{"formula": "HfAuCuAl", "sg": "F-43m", "xc": "hybrid DFT (HSE06)", "bulk modulus B0 [GPa]": 146}
{"formula": "CaNiGeSi2", "sg": "I4mm", "xc": "hybrid DFT (HSE06)", "bulk modulus B0 [GPa]": 97}